Calculated properties

Task: estimate the r²SCAN result for monoclinic HZO (P21).
Answer: band gap's slope at 300 K (by thermal expansion) -0.04 meV/K, band gap's zero point shift (by thermal expansion) -17 meV and band gap's shift at 300 K (by thermal expansion) -23 meV

Task: estimate the r²SCAN result for orthorhombic strontium hafnate (Pnma).
Answer: band gap's slope at 300 K (by thermal expansion) -0.12 meV/K, band gap's zero point shift (by thermal expansion) -16 meV and band gap's shift at 300 K (by thermal expansion) -41 meV

Q: What does r²SCAN give for HgZnSe2 (Pmn21)?
A: The band gap's slope at 300 K (by vibrations at a fixed lattice) is 0.22 meV/K, the band gap's zero point shift (by vibrations at a fixed lattice) is -30 meV and the band gap's shift at 300 K (by vibrations at a fixed lattice) is 40 meV.

Q: What does r²SCAN give for MgGa2SiN4 (I-42m)?
A: The band gap's slope at 300 K (by thermal expansion) is -0.10 meV/K, the band gap's zero point shift (by thermal expansion) is -65 meV and the band gap's shift at 300 K (by thermal expansion) is -77 meV.

Task: estimate the r²SCAN result for wurtzite magnesium selenide.
Answer: band gap's slope at 300 K -1.03 meV/K, band gap's zero point shift -191 meV, band gap's shift at 300 K -408 meV, band gap's change from 0 to 300 K -217 meV and mean electronic permittivity 4.20
Experimentally, MgSe (rock-salt, Fm-3m) has an electronic permittivity of 5.95.

Q: What does r²SCAN give for orthorhombic SrSi6N8 (Imm2)?
A: The band gap's slope at 300 K is -0.69 meV/K, the band gap's zero point shift is -486 meV, the band gap's shift at 300 K is -612 meV, the band gap's change from 0 to 300 K is -126 meV and the mean electronic permittivity is 4.30.

Q: What does r²SCAN give for cristobalite-like GeSe2 (I-42d)?
A: The band gap's slope at 300 K (by vibrations at a fixed lattice) is -0.76 meV/K, the band gap's zero point shift (by vibrations at a fixed lattice) is -106 meV and the band gap's shift at 300 K (by vibrations at a fixed lattice) is -273 meV.

Q: What does r²SCAN give for triclinic AgCu3In4Te8 (P1)?
A: The band gap's slope at 300 K is -0.20 meV/K, the band gap's zero point shift is -27 meV, the band gap's shift at 300 K is -70 meV, the band gap's change from 0 to 300 K is -43 meV and the mean electronic permittivity is 11.40.

Q: What does r²SCAN give for orthorhombic TcP3 (Pnma)?
A: The band gap's slope at 300 K (by vibrations at a fixed lattice) is -0.25 meV/K, the band gap's zero point shift (by vibrations at a fixed lattice) is -66 meV and the band gap's shift at 300 K (by vibrations at a fixed lattice) is -108 meV.

Task: estimate the r²SCAN result for rhombohedral magnesium cyanamide (R-3m).
Answer: band gap's slope at 300 K (by vibrations at a fixed lattice) -0.70 meV/K, band gap's zero point shift (by vibrations at a fixed lattice) -562 meV and band gap's shift at 300 K (by vibrations at a fixed lattice) -666 meV

Q: What does r²SCAN give for calciotantite (CaTa4O11)?
A: The band gap's slope at 300 K (by vibrations at a fixed lattice) is -0.57 meV/K, the band gap's zero point shift (by vibrations at a fixed lattice) is -575 meV and the band gap's shift at 300 K (by vibrations at a fixed lattice) is -670 meV.

Task: estimate the r²SCAN result for sulvanite Cu3NbTe4 (P-43m).
Answer: band gap's slope at 300 K (by vibrations at a fixed lattice) -0.22 meV/K, band gap's zero point shift (by vibrations at a fixed lattice) -20 meV and band gap's shift at 300 K (by vibrations at a fixed lattice) -73 meV

Task: estimate the r²SCAN result for Cd3ZnTe4 (I-42m).
Answer: band gap's slope at 300 K -0.36 meV/K, band gap's zero point shift -46 meV, band gap's shift at 300 K -129 meV, band gap's change from 0 to 300 K -83 meV and mean electronic permittivity 7.60

Q: What does r²SCAN give for α-gallium(III) oxide?
A: The band gap's slope at 300 K is -0.81 meV/K, the band gap's zero point shift is -526 meV, the band gap's shift at 300 K is -645 meV, the band gap's change from 0 to 300 K is -119 meV and the mean electronic permittivity is 4.00.
Experimentally, it has an electronic permittivity of 3.69 (α, corundum).

Task: estimate the r²SCAN result for rhombohedral Y6MoO12 (R-3).
Answer: band gap's slope at 300 K (by vibrations at a fixed lattice) -1.01 meV/K, band gap's zero point shift (by vibrations at a fixed lattice) -862 meV and band gap's shift at 300 K (by vibrations at a fixed lattice) -1045 meV

Task: estimate the r²SCAN result for orthorhombic strontium selenogallate (Cccm).
Answer: band gap's slope at 300 K (by vibrations at a fixed lattice) -0.52 meV/K, band gap's zero point shift (by vibrations at a fixed lattice) -97 meV and band gap's shift at 300 K (by vibrations at a fixed lattice) -208 meV